We ran r2SCAN+U on Ta3V5O20 in P1 and found that its electronic permittivity is 4.60, its lowest optical vibration is 26 cm⁻¹, its highest vibration at Γ, with the longitudinal shift is 1067 cm⁻¹, its largest principal refractive index is 2.23 and its largest principal Born charge of V is 9.57 e.
We ran r2SCANh on YAuO2 in R-3m and found that its electronic permittivity is 4.86, its lowest optical vibration at Γ is 98 cm⁻¹ and its highest vibration at Γ, with the longitudinal shift is 686 cm⁻¹.